Within r²SCAN+rVV10, an O vacancy near the interface of amorphous SiO2 on monolayer MoS2 (8.0 Å into the amorphous SiO2 from interface 1, total charge 0, reaction: Si-Si + a free H atom → Si• + H-Si, or a bridge of H) (remark: one path at one site in one model; may include a change elsewhere in the stack; the start is hardly a minimum; not checked against measurements) is found to have a barrier for the forward reaction of 0.01 eV and a reaction energy (negative = exothermic) of -1.61 eV.

Within HSE06, an O vacancy near the interface of orthorhombic HfO2(100) on amorphous SiO2 (5.8 Å into the orthorhombic HfO2 from interface 1, total charge 0, reaction: among the atoms of the O vacancy + H2, a step that breaks Hf-H and forms Hf-H and Hf-H) (remark: one path at one site in one model; a more direct path may be much lower; the start was held apart, and is no minimum; a doubtful saddle; no saddle lies above both ends; not checked against measurements) is found to have a barrier for the forward reaction of 0.00 eV.

an O vacancy near the interface of amorphous Hf0.5Zr0.5O2 on amorphous SiO2 (1.9 Å into the amorphous SiO2 from interface 1, total charge 0, reaction: Si-Si + H2 → Si-H + H-Si) was studied in RPBE (remark: one path at one site in one model; may include a change elsewhere in the stack; not checked against measurements), where its barrier for the forward reaction equals 2.59 eV, its reverse reaction barrier equals 1.79 eV and its reaction energy (negative = exothermic) equals 0.79 eV.

Within HSE06, trivalent Ge center back-bonded to two Ge atoms and one O atom near the Ge(001)/GeO2 interface (0.9 Å into the Ge from interface 1, total charge -1, reaction: Ge-H → H in one of that atom's back bonds) (remark: one path at one site in one model; a carrier stays in the bands, so the reacting atoms have another charge; not checked against measurements) is found to have a barrier for the forward reaction of 1.42 eV, a reverse reaction barrier of 0.61 eV and a reaction energy (negative = exothermic) of 0.81 eV.

Within HSE06, an ordinary C–C bond in the vicinity of the interface of SiO2 with the polar surfaces of 4H-SiC (model 4) (1.1 Å into the 4H-SiC from interface 1, the Si face, (0001), of 4H-SiC against SiO2, total charge 0, reaction: C-C + H2O → C-OH + H-C) (remark: one path at one site in one model; not checked against measurements) is found to have a barrier for the forward reaction of 3.34 eV, a reverse reaction barrier of 2.19 eV and a reaction energy (negative = exothermic) of 1.15 eV.

the •Si≡O3 defect near the interface of SiO2 on Si-strained Si0.5Ge0.5(001) (3.6 Å into the amorphous SiO2 from interface 2, total charge 0, reaction: Si-H + NH3 → Si-NH2 + H2) was studied in HSE06 (remark: one path at one site in one model; an end point may not be fully relaxed; the reactants have a lower arrangement; not checked against measurements), where its barrier for the forward reaction equals 1.39 eV.

trivalent Si center back-bonded to two Si atoms and one O atom near the Si(001)/HfSiO4 interface (0.7 Å into the Si from interface 1, the upper (001) face of Si against HfSiO4, total charge +1, reaction: Si-H + H in a bond of the channel → bare Si + H2) was studied in HISS (remark: one path at one site in one model; the reactants have a lower arrangement; the same calculation in HSE06 missed its lab check), where its barrier for the forward reaction equals 1.13 eV and its reaction energy (negative = exothermic) equals 0.37 eV.

an O vacancy near the a-Al2O3/SnO(001) interface (2.7 Å into the amorphous Al2O3 from interface 1, total charge +1, reaction: H in the O vacancy → the vacancy + H on a nearby anion) was studied in r²SCAN+rVV10 (remark: one path at one site in one model; not checked against measurements), where its barrier for the forward reaction equals 2.27 eV.

an As dangling bond with mixed Al/Ga/In back bonds (one of each) near the As-terminated In0.5Ga0.5As(001)/Al2O3 interface (1.1 Å into the In0.5Ga0.5As from interface 1, the upper As-terminated (001) face of In0.5Ga0.5As against Al2O3, total charge 0, reaction: among the atoms of As• + NH3, a step that breaks As-As and N-H and forms As-H and As-N) was studied in HSE06 (remark: one path at one site in one model; a more direct path may be much lower; an end point may not be fully relaxed; not checked against measurements), where its barrier for the forward reaction equals 1.24 eV and its reverse reaction barrier equals 0.51 eV.

Within r²SCAN, an O vacancy near the interface of SiO2 on relaxed Si0.25Ge0.75(001) (1.4 Å into the amorphous SiO2 from interface 1, total charge 0, reaction: Si-Si + H2 → Si-H + H-Si) (remark: one path at one site in one model; the reactants have a lower arrangement; not checked against measurements) is found to have a barrier for the forward reaction of 2.55 eV.

the oxygen vacancy near the interface between a HfO2/SiO2 stack and Si0.75Ge0.25(001) strained to the silicon lattice (0.3 Å into the Si0.75Ge0.25 from interface 1, the upper (001) face of Si0.75Ge0.25 against SiO2, total charge 0, reaction: Si-Si + NH3 → Si-NH2 + H-Si) was studied in HSE06 (remark: one path at one site in one model; the molecule starts bonded to another atom; not checked against measurements), where its barrier for the forward reaction equals 3.82 eV and its reaction energy (negative = exothermic) equals 2.46 eV.

Within r²SCAN, a Si dangling bond (three O back bonds) near the SiO2/Si(111) interface (model 2) (1.2 Å into the amorphous SiO2 from interface 1, total charge 0, reaction: Si• + H2 → Si-H + H) (remark: one path at one site in one model; the same calculation in HSE06 missed its lab check) is found to have a barrier for the forward reaction of 0.42 eV, a reverse reaction barrier of 0.08 eV and a reaction energy (negative = exothermic) of 0.34 eV.

Within HSE06, a dangling bond on a twofold-coordinated N atom (two Si neighbors) close to the SiO2/Si3N4 interface (6.6 Å into the amorphous Si3N4 from interface 2, total charge 0, reaction: N-H → bare N + H on a nearby anion) (remark: one path at one site in one model; not checked against measurements) is found to have a barrier for the forward reaction of 1.65 eV, a reverse reaction barrier of 0.18 eV and a reaction energy (negative = exothermic) of 1.47 eV.

an In dangling bond (back-bonded to two P and one O) near the Al2O3/In-terminated InP(001) interface (0.5 Å into the InP from interface 1, the upper cation-terminated (001) face of InP against Al2O3, total charge -1, reaction: In-H + H in a bond of the channel → bare In + H2) was studied in r²SCAN (remark: one path at one site in one model; the bonds that change differ from those named; not checked against measurements), where its barrier for the forward reaction equals 0.80 eV, its reverse reaction barrier equals 1.22 eV and its reaction energy (negative = exothermic) equals -0.42 eV.

a near-interface Ge dangling bond with two Si and one Ge back-bonds at SiO2 on strain-relaxed Si0.75Ge0.25(001) (1.4 Å into the Si0.75Ge0.25 from interface 1, total charge +1, reaction: Ge-H + H on an anion → bare Ge + H2) was studied in HSE06 (remark: one path at one site in one model; the reactants have a lower arrangement; this method missed its lab check), where its barrier for the forward reaction equals 0.13 eV and its reaction energy (negative = exothermic) equals -0.21 eV.

near-interface oxygen vacancy in a-HfO2/a-In3GaZn2O8 (2.0 Å into the amorphous In3GaZn2O8 from interface 2, total charge 0, reaction: the O vacancy + H2 → 2 H on its cations) was studied in r²SCAN+rVV10 (remark: one path at one site in one model; only one step of a longer route, starting from an intermediate; not checked against measurements), where its barrier for the forward reaction equals 0.62 eV, its reverse reaction barrier equals 0.78 eV and its reaction energy (negative = exothermic) equals -0.15 eV.

Within HISS, a Si dangling bond (backed by one Ge, one O and one Si) near the interface of HfO2/SiO2 on Si0.5Ge0.5(001) strained to Si (0.4 Å into the Si0.5Ge0.5 from interface 4, the lower (001) face of Si0.5Ge0.5 against SiO2, total charge 0, reaction: Si-H + HF → Si-F + H2) (remark: one path at one site in one model; an end point may not be fully relaxed; not checked against measurements) is found to have a barrier for the forward reaction of 1.84 eV, a reverse reaction barrier of 2.78 eV and a reaction energy (negative = exothermic) of -0.94 eV.

Within r²SCAN, an unsaturated bond on a Ge atom bonded to three other Ge atoms, close to the interface of Al2O3 on Ge(001) (0.7 Å into the Ge from interface 1, the upper (001) face of Ge against Al2O3, total charge 0, reaction: Ge• + NH3 → Ge-NH2 + H) (remark: one path at one site in one model; the bonds that change differ from those named; the released atom ends up bonded, not free; a carrier stays in the bands, so the reacting atoms have another charge; not checked against measurements) is found to have a barrier for the forward reaction of 1.30 eV, a reverse reaction barrier of 1.67 eV and a reaction energy (negative = exothermic) of -0.37 eV.

a Ga dangling bond back-bonded to three N atoms near the interface of SiO2 on the polar faces of GaN (0.7 Å into the GaN from interface 1, the Ga face, (0001), of GaN against SiO2, total charge 0, reaction: among the atoms of Ga-Cl + H2O, a step that breaks Ga-O, Ga-O and Ga-Cl and forms Ga-Cl, Ga-O and Ga-O) was studied in HISS (remark: one path at one site in one model; a more direct path may be much lower; not checked against measurements), where its barrier for the forward reaction equals 1.37 eV and its reverse reaction barrier equals 1.79 eV.

Within RPBE, a Si dangling bond (backed by two Si and one O) near the interface of Al2O3/SiO2 on Si(001) (0.5 Å into the Si from interface 1, the upper (001) face of Si against SiO2, total charge 0, reaction: Si• + H2 → Si-H + H) (remark: one path at one site in one model; the released atom ends up bonded, not free; the same calculation in HSE06 missed its lab check) is found to have a barrier for the forward reaction of 0.92 eV, a reverse reaction barrier of 0.89 eV and a reaction energy (negative = exothermic) of 0.04 eV.

Within r²SCAN, an O vacancy near the interface of Al2O3 on Ga-terminated GaSb(001) (0.2 Å into the amorphous Al2O3 from interface 1, the upper cation-terminated (001) face of GaSb against Al2O3, total charge +1, reaction: H in the O vacancy → the vacancy + H on a nearby anion) (remark: one path at one site in one model; not checked against measurements) is found to have a barrier for the forward reaction of 1.85 eV.

a regular Si–N bond in the interfacial region of Si2N2O on Si(001) (2.2 Å into the amorphous Si2N2O from interface 1, total charge 0, reaction: Si-N + H2 → Si-H + H-N) was studied in RPBE (remark: one path at one site in one model; the top is that of the reactants' approach, before the bond breaks; not checked against measurements), where its barrier for the forward reaction equals 0.90 eV and its reverse reaction barrier equals 1.49 eV.

Within r²SCAN+rVV10, an unsaturated bond on a Si atom bonded to three other Si atoms, close to the interface of Al2O3 on Si(001) (0.5 Å into the Si from interface 2, the lower (001) face of Si against Al2O3, total charge 0, reaction: Si-H + H2O → Si-OH + H2) (remark: one path at one site in one model; the reactants have a lower arrangement; not checked against measurements) is found to have a barrier for the forward reaction of 1.73 eV and a reaction energy (negative = exothermic) of -0.41 eV.

an O dangling bond (backed by two Al) near the interface of amorphous Al2O3 on monolayer MoS2 (1.2 Å into the amorphous Al2O3 from interface 1, total charge 0, reaction: O-H → bare O + H on a nearby anion) was studied in HSE06+D3(BJ) (remark: one path at one site in one model; not checked against measurements), where its barrier for the forward reaction equals 0.13 eV.